First-principles data

formula	symmetry	functional	result
Mg2PtGa	P63/mmc	r²SCAN	ρλ along the worst axis 35.2 ×10⁻¹⁶ Ω m²
Ca4RhAu	C2/c	r²SCAN	Rh 4d orbital occupancy per atom 9.0; occupied Rh 4d band center relative to the Fermi level -1.94 eV; Au 5d orbital occupancy per atom 9.9; occupied Au 5d band center relative to the Fermi level -4.81 eV
NaUBr5	C2/c	r²SCAN+U	U–Br nearest-neighbor distance 2.73 Å; Na–Br nearest-neighbor distance 2.92 Å
Rb2Pb3O6	C2/m	r²SCAN + SOC	spin splitting of the valence band 0.00 meV; valence-band linear Rashba/Dresselhaus spin-splitting coefficient 0.00 eV Å; conduction-electron spin splitting 0.00 meV; spin-splitting parameter α of the conduction band 0.00 eV Å
PbAlTeO6	P-31c	r²SCAN	reflectance at a wavelength of 450 nm 21 %; reflectance at a wavelength of 550 nm 15 %; reflectance at a wavelength of 633 nm 13 %; reflectance at a wavelength of 650 nm 13 %
Li3BS3	Pnma	r²SCAN	⟨q_Bader⟩(Li) 0.89 e; ⟨q_Bader⟩(B) 1.75 e; ⟨q_Bader⟩(S) -1.48 e
Fe3In2S2	R-3m	r²SCAN	unscreened Drude ħω_p 3.49 eV; lowest unscreened intraband plasma energy over electric-field directions 2.48 eV; lowest plasmon energy 15.44 eV; solar-weighted absorptance of an optically thick sample 51 %; VLT (10 nm film) 38 %; spectral width of the indefinite-permittivity range 0.00 eV
C12H16N6O10	P-1	r²SCAN+rVV10	ΔE_f -0.51 eV atom⁻¹
Zr2TlC MAX phase	-	r²SCAN	mean atoms-in-molecules (AIM) basin volume for Zr 14.5 Å³; mean atoms-in-molecules (AIM) basin volume for Tl 30.0 Å³; mean atoms-in-molecules (AIM) basin volume for C 15.2 Å³
Rb3KCr2Cl9	P-3m1	r²SCAN+U+rVV10	energy above the convex hull 48 meV per atom; density ρ 2.90 g/cm3
Cs2CoVSe4	Fddd	r²SCAN+rVV10	separation of the two highest valence bands in the VBM spin channel 0.00 eV
La4GeSbTe2	P2/m	r²SCAN+rVV10	mean atomic volume 33.4 Å3/atom
Mg2Ni2Al3	C2/m	r²SCAN	reflectance at a wavelength of 450 nm 54 %; reflectance at a wavelength of 550 nm 58 %; reflectance at a wavelength of 633 nm 55 %; reflectance at a wavelength of 650 nm 54 %
Rb2CaCd2O4	C2/m	HSE06	calculated smallest direct band-gap energy E_g,dir 2.60 eV; calculated band gap in the presence of spin-orbit coupling 2.54 eV
Cs2AgBr3Cl	Amm2	r²SCAN+rVV10 shifted to the HSE06 gap	calculated absorption onset relative to the band gap 0.06 eV; lowest photon energy with direct absorption coefficient α_dir ≥ 10 μm⁻¹ 1.42 eV; α_direct at λ = 589 nm 0.00 per μm; maximum theoretical PV efficiency for a 0.5-micrometer-thick absorber (direct absorption only) 17.8 %
Rb2LaNpO6	Fm-3m	r²SCAN shifted to the HSE06 gap	lowest photon energy with direct absorption coefficient α_dir ≥ 10 μm⁻¹ 4.29 eV; α_direct at λ = 589 nm 0.00 per μm; maximum theoretical PV efficiency for a 0.5-micrometer-thick absorber (direct absorption only) 0.2 %